crystal, symmetry, case, method, remark, result
Cs2IrCl2Br4, I4/mmm, -, BLYP, doubtful: it includes the strain energy of another functional's geometry, enthalpy of formation -1.3 eV atom⁻¹
BaCu3O4, Cmmm, +2.25% uniaxial strain along [001], r²SCAN-L, doubtful, magnetization M 0.1 μ_B/atom